Simulation summary

Compound; Case; Method; Remark; Result
HCHO* → CH2* + O* on the Al-terminated Al3Ti(110) surface; -; rev-vdW-DF2; -; "C–O distance in the transition state, breaking bond 1.78 Å; magnitude of the imaginary frequency at the transition state in the rigid-slab approximation 526 cm-1; net QTAIM charge on the adsorbate in the transition state -1.82 e; ΔE_ZPE‡ for the forward reaction -0.08 eV"
CO* → C* + O* on CO-precovered Ru(0001) (9.8 CO/nm²); 1.02 nm² cell; rev-vdW-DF2; -; "C–O distance in the transition state, breaking bond 1.80 Å; magnitude of the imaginary frequency at the transition state in the rigid-slab approximation 486 cm-1; net QTAIM charge on the adsorbate in the transition state -1.00 e; ΔE_ZPE‡ for the forward reaction -0.06 eV"
the reaction CH3N(C)CH2CH(CH2)O* → CH3N(C)CH2CHCH2* + O* on Ni(111); -; rev-vdW-DF2; -; "C–O distance in the transition state, breaking bond 1.94 Å; magnitude of the imaginary frequency at the transition state in the rigid-slab approximation 420 cm-1; net QTAIM charge on the adsorbate in the transition state -0.97 e; ΔE_ZPE‡ for the forward reaction -0.06 eV"
the reaction COH* → OH* + C* on Ir(211); -; rev-vdW-DF2; -; "C–O distance in the transition state, breaking bond 2.06 Å; magnitude of the imaginary frequency at the transition state in the rigid-slab approximation 260 cm-1; net QTAIM charge on the adsorbate in the transition state -0.72 e; ΔE_ZPE‡ for the forward reaction -0.08 eV"
the reaction CH2OH* → CH2* + OH* on Al-terminated Al3Ta(110); -; rev-vdW-DF2; -; "C–O distance in the transition state, breaking bond 2.34 Å; magnitude of the imaginary frequency at the transition state in the rigid-slab approximation 192 cm-1; net QTAIM charge on the adsorbate in the transition state -1.37 e; ΔE_ZPE‡ for the forward reaction -0.13 eV"
reaction CO* → C* + O* on Si-terminated CoSi2(111) precovered with 3.6 CO per nm²; 1.12 nm² cell; rev-vdW-DF2; -; "C–O distance in the transition state, breaking bond 2.82 Å; magnitude of the imaginary frequency at the transition state in the rigid-slab approximation 12 cm-1; net QTAIM charge on the adsorbate in the transition state -2.95 e; ΔE_ZPE‡ for the forward reaction -0.05 eV"
CH3C(CH3)O(ads) → CH3CCH3(ads) + O(ads) on TiN(100) with mixed N/Ti termination; -; rev-vdW-DF2; -; "C–O distance in the transition state, breaking bond 2.29 Å; magnitude of the imaginary frequency at the transition state in the rigid-slab approximation 235 cm-1; net QTAIM charge on the adsorbate in the transition state -1.08 e; ΔE_ZPE‡ for the forward reaction -0.07 eV"
the reaction HCO* → CH* + O* on Si-terminated tetragonal WSi2(112); -; rev-vdW-DF2; -; "C–O distance in the transition state, breaking bond 2.07 Å; magnitude of the imaginary frequency at the transition state in the rigid-slab approximation 304 cm-1; net QTAIM charge on the adsorbate in the transition state -2.26 e; ΔE_ZPE‡ for the forward reaction -0.06 eV"
decomposition of surface-bound CH3C(N)NC(CH2)CH2O to surface-bound CH3C(N)NC(CH2)CH2 and oxygen adatom on Cu(111); -; rev-vdW-DF2; -; "C–O distance in the transition state, breaking bond 2.10 Å; magnitude of the imaginary frequency at the transition state in the rigid-slab approximation 263 cm-1; net QTAIM charge on the adsorbate in the transition state -1.74 e; ΔE_ZPE‡ for the forward reaction -0.09 eV"
CH3C(O)CHC(CH2)O(ads) → CH3C(O)CHCCH2(ads) + O(ads) on IrAl(110) with mixed Al/Ir termination; -; rev-vdW-DF2; -; "C–O distance in the transition state, breaking bond 1.79 Å; magnitude of the imaginary frequency at the transition state in the rigid-slab approximation 387 cm-1; net QTAIM charge on the adsorbate in the transition state -2.10 e; ΔE_ZPE‡ for the forward reaction -0.09 eV"
decomposition of surface-bound CO2 to surface-bound CO and oxygen adatom on Mo(321); -; rev-vdW-DF2; -; "C–O distance in the transition state, breaking bond 1.65 Å; magnitude of the imaginary frequency at the transition state in the rigid-slab approximation 353 cm-1; net QTAIM charge on the adsorbate in the transition state -1.59 e; ΔE_ZPE‡ for the forward reaction -0.04 eV"
the reaction CH2CO* → CH2C* + O* on Pt(111); -; rev-vdW-DF2; -; "C–O distance in the transition state, breaking bond 1.92 Å; magnitude of the imaginary frequency at the transition state in the rigid-slab approximation 436 cm-1; net QTAIM charge on the adsorbate in the transition state -0.60 e; ΔE_ZPE‡ for the forward reaction -0.06 eV"
the reaction CH3C(CH)O* → CH3CCH* + O* on Al/Co-terminated CoAl(110); -; rev-vdW-DF2; -; "C–O distance in the transition state, breaking bond 1.80 Å; magnitude of the imaginary frequency at the transition state in the rigid-slab approximation 398 cm-1; net QTAIM charge on the adsorbate in the transition state -1.86 e; ΔE_ZPE‡ for the forward reaction -0.07 eV"
decomposition of surface-bound CH2CHCH2O to surface-bound CH2CHCH2 and oxygen adatom on Rh(111); -; rev-vdW-DF2; -; "C–O distance in the transition state, breaking bond 2.04 Å; magnitude of the imaginary frequency at the transition state in the rigid-slab approximation 366 cm-1; net QTAIM charge on the adsorbate in the transition state -0.60 e; ΔE_ZPE‡ for the forward reaction -0.08 eV"
the reaction CH3CCC(CH3)O* → CH3CCCCH3* + O* on Al/Ni-terminated NiAl(110); -; rev-vdW-DF2; -; "C–O distance in the transition state, breaking bond 2.04 Å; magnitude of the imaginary frequency at the transition state in the rigid-slab approximation 354 cm-1; net QTAIM charge on the adsorbate in the transition state -2.55 e; ΔE_ZPE‡ for the forward reaction -0.08 eV"
COH* → OH* + C* on the Si/Ti-terminated C54-TiSi2(131) surface (a < b < c); -; rev-vdW-DF2; the surface itself rearranges; "C–O distance in the transition state, breaking bond 1.85 Å; magnitude of the imaginary frequency at the transition state in the rigid-slab approximation 399 cm-1; net QTAIM charge on the adsorbate in the transition state -2.17 e; ΔE_ZPE‡ for the forward reaction -0.07 eV"
reaction CO* → C* + O* on Si-terminated hexagonal MoSi2(10-11); -; rev-vdW-DF2; -; "C–O distance in the transition state, breaking bond 1.88 Å; magnitude of the imaginary frequency at the transition state in the rigid-slab approximation 309 cm-1; net QTAIM charge on the adsorbate in the transition state -2.98 e; ΔE_ZPE‡ for the forward reaction -0.05 eV"
COH* → OH* + C* on Si-terminated PtSi(011) (b < a < c setting); -; rev-vdW-DF2; -; "C–O distance in the transition state, breaking bond 1.69 Å; magnitude of the imaginary frequency at the transition state in the rigid-slab approximation 143 cm-1; net QTAIM charge on the adsorbate in the transition state -1.20 e; ΔE_ZPE‡ for the forward reaction -0.07 eV"
the reaction CH2OH* → CH2* + OH* on Si-terminated Mo5Si3(110); -; rev-vdW-DF2; -; "C–O distance in the transition state, breaking bond 1.88 Å; magnitude of the imaginary frequency at the transition state in the rigid-slab approximation 374 cm-1; net QTAIM charge on the adsorbate in the transition state -0.90 e; ΔE_ZPE‡ for the forward reaction -0.10 eV"
decomposition of surface-bound CO2 to surface-bound CO and oxygen adatom on W(110); -; rev-vdW-DF2; -; "C–O distance in the transition state, breaking bond 1.69 Å; magnitude of the imaginary frequency at the transition state in the rigid-slab approximation 376 cm-1; net QTAIM charge on the adsorbate in the transition state -1.53 e; ΔE_ZPE‡ for the forward reaction -0.04 eV"
breakup of surface-bound COH into adsorbed OH and a C adatom on the ruthenium/silicon-terminated (110) face of RuSi with the CsCl crystal structure; -; rev-vdW-DF2; the surface itself rearranges; "C–O distance in the transition state, breaking bond 1.67 Å; magnitude of the imaginary frequency at the transition state in the rigid-slab approximation 255 cm-1; net QTAIM charge on the adsorbate in the transition state -1.29 e; ΔE_ZPE‡ for the forward reaction -0.05 eV"
the reaction CO* → C* + O* on Al-terminated θ-CuAl2(001) precovered with 10.9 O per nm²; 1.46 nm² cell; rev-vdW-DF2; "the layer has a lower arrangement that the search missed; the saddle has no imaginary mode on a rigid slab; the surface itself rearranges; the layer rearranges into a higher form than its reference, and a lower one may exist; may include a further rebuilding of the surface; the saddle is mainly another motion than the bond's breaking"; "C–O distance in the transition state, breaking bond 1.43 Å; net QTAIM charge on the adsorbate in the transition state -2.45 e; ΔE_ZPE‡ for the forward reaction -0.02 eV"
CH3CO(ads) → CH3C(ads) + O(ads) on NiSi(111) with mixed Ni/Si termination; -; rev-vdW-DF2; -; "C–O distance in the transition state, breaking bond 1.98 Å; magnitude of the imaginary frequency at the transition state in the rigid-slab approximation 314 cm-1; net QTAIM charge on the adsorbate in the transition state -2.10 e; ΔE_ZPE‡ for the forward reaction -0.05 eV"
CH2C(CH)O* → CH2CCH* + O* on the Si-terminated NiSi2(111) surface; -; rev-vdW-DF2; -; "C–O distance in the transition state, breaking bond 1.84 Å; magnitude of the imaginary frequency at the transition state in the rigid-slab approximation 412 cm-1; net QTAIM charge on the adsorbate in the transition state -2.58 e; ΔE_ZPE‡ for the forward reaction -0.11 eV"
COH* → OH* + C* on Si-terminated IrSi(011) (b < a < c setting); -; rev-vdW-DF2; -; "C–O distance in the transition state, breaking bond 1.75 Å; magnitude of the imaginary frequency at the transition state in the rigid-slab approximation 358 cm-1; net QTAIM charge on the adsorbate in the transition state -0.72 e; ΔE_ZPE‡ for the forward reaction -0.08 eV"
the reaction HCHO* → CH2* + O* on Si-terminated MnP-type RhSi(011) (axes b < a < c); -; rev-vdW-DF2; -; "C–O distance in the transition state, breaking bond 2.26 Å; magnitude of the imaginary frequency at the transition state in the rigid-slab approximation 340 cm-1; net QTAIM charge on the adsorbate in the transition state -1.30 e; ΔE_ZPE‡ for the forward reaction -0.08 eV"
the reaction CO* → C* + O* on Sc/Si-terminated ScSi(010) (axes c < a < b); -; rev-vdW-DF2; the program warned about an electronic state; "C–O distance in the transition state, breaking bond 1.99 Å; magnitude of the imaginary frequency at the transition state in the rigid-slab approximation 409 cm-1; net QTAIM charge on the adsorbate in the transition state -2.65 e; ΔE_ZPE‡ for the forward reaction -0.05 eV"
the reaction CCO* → C2* + O* on Co(0001); -; rev-vdW-DF2; -; "C–O distance in the transition state, breaking bond 1.77 Å; magnitude of the imaginary frequency at the transition state in the rigid-slab approximation 495 cm-1; net QTAIM charge on the adsorbate in the transition state -1.48 e; ΔE_ZPE‡ for the forward reaction -0.09 eV"